Computed values

- orthorhombic Ca3Ag8Ga3 [Immm]: r2SCAN average Bader charge of Ca 1.43 e, average Bader charge of Ag -0.52 e, average Bader charge of Ga -0.04 e
- triclinic Hf2MoO6 [P-1]: r2SCAN+U average Bader charge of Hf 2.72 e, average Bader charge of Mo 2.39 e, average Bader charge of O -1.30 e